DFT results

| crystal | symmetry | case | method | result |
|---|---|---|---|---|
| rhombohedral Ag3 S8 Sc3 V1 | R-3m | - | HISS | density of states N(E) averaged over approximately E<sub>F</sub> ± 0.4 eV 0.388 states/eV per atom; spin polarisation near the Fermi level 15.42 %; largest atomic spin magnetic moment 1.881 μB |
| Ge13C3 | R3m | - | DFT (r2SCAN) | density of states N(E) averaged over approximately E<sub>F</sub> ± 0.4 eV 0.068 states/eV per atom |
| monoclinic Mo1 Se8 V2 W1 | Cm | -1.6% (100) biaxial strain | r²SCAN+D3(BJ) | density of states N(E) averaged over approximately E<sub>F</sub> ± 0.4 eV 0.373 states/eV per atom; E<sub>strained</sub> − E<sub>unstrained</sub> 7.101 meV per atom; direction-averaged in-plane stress σ<sub>ip</sub> (positive for tension) -3.625 GPa |
| Sc3Ti5C8 | R-3m | on the lattice of Sc3Ti5N8 | SOGGA | density of states N(E) averaged over approximately E<sub>F</sub> ± 0.4 eV 0.323 states/eV per atom |
| triclinic Ga1 Ge1 In2 Zn2 | P-1 | P-1-ordered, unlike-pair fraction 33% | DFT-LDA | density of states N(E) averaged over approximately E<sub>F</sub> ± 0.4 eV 0.357 states/eV per atom |
| HfPdPb | Pnma | - | BLYP | density of states N(E) averaged over approximately E<sub>F</sub> ± 0.4 eV 0.553 states/eV per atom |
| cubic Ge1 Ni2 S4 | Fd-3m | - | DFT (r2SCAN) | density of states N(E) averaged over approximately E<sub>F</sub> ± 0.4 eV 0.699 states/eV per atom |
| HfZr3Mo2Si4 | Amm2 | - | optPBE-vdW | density of states N(E) averaged over approximately E<sub>F</sub> ± 0.4 eV 0.405 states/eV per atom |
| CrMoP2 | P-6m2 | P-6m2 order with 6% unlike pairs | rev-vdW-DF2 | density of states N(E) averaged over approximately E<sub>F</sub> ± 0.4 eV 0.554 states/eV per atom |
| orthorhombic Cu1 La2 O4 | Cmce | uniaxial strain ∥ [010]: -1.5% | DFT (r2SCAN) | density of states N(E) averaged over approximately E<sub>F</sub> ± 0.4 eV 0.151 states/eV per atom; E<sub>strained</sub> − E<sub>unstrained</sub> 1.994 meV per atom; axial stress under uniaxial loading (tensile positive) -2.818 GPa |
| orthorhombic Ge1 Ni3 Si2 | Pmm2 | - | DFT (PBEsol) | density of states N(E) averaged over approximately E<sub>F</sub> ± 0.4 eV 0.299 states/eV per atom |
| hexagonal Bi1 In2 Ni3 | P6<sub>3</sub>/mmc | - | DFT (r2SCAN) | density of states N(E) averaged over approximately E<sub>F</sub> ± 0.4 eV 0.509 states/eV per atom; E − E(P-6m2 ordering) 8.346 meV per atom |